Computed values

[SevenNet-l3i5 (machine-learned potential)] PdV4 [Fmmm], at 12 GPa: mean atomic volume = 13 Å³ per atom
[r2SCAN] CoPd3Ni4 [I4/mmm]: mean atomic volume = 12 Å³ per atom